| Compound | Symmetry | System | Theory | Result |
|---|---|---|---|---|
| orthorhombic Cu1 I1 In1 P1 | I212121 | palladium on the copper site (PdCu), 12.5% Pd doping | DFT (PBE) | a 5.835 Å; unit-cell parameter b 6.120 Å; unit-cell edge length c 12.63 Å; avg. dopant–NN distance (2 neighbors) 2.291 Å; change in average atomic volume 0.278 % |
| trigonal Hf1 Se4 Zr1 | P-3m1 | antimony on the selenium site (SbSe) (site 4 of 4), 4.17% Sb doping | rev-vdW-DF2 | a 3.749 Å; unit-cell edge length c 24.52 Å; avg. dopant–NN distance (3 neighbors) 2.886 Å; change in average atomic volume -0.535 % |
| trigonal As2 Ga3 P1 | P3m1 | silicon on the arsenic site (SiAs) (site 1 of 4), 1 in every 12 substituted | DFT-LDA | a 3.913 Å; unit-cell edge length c 19.15 Å; avg. dopant–NN distance (4 neighbors) 2.349 Å; change in average atomic volume -0.316 % |
| monoclinic Mo1 Pt4 Si6 Ta1 | Pm | - | DFT (PBE) | a 5.532 Å; unit-cell parameter b 3.555 Å; unit-cell edge length c 9.292 Å |